Computed values

According to DFT-LDA, WMoN₂ (space group No. 156) has an average volume per atom of 11 Å^3/atom.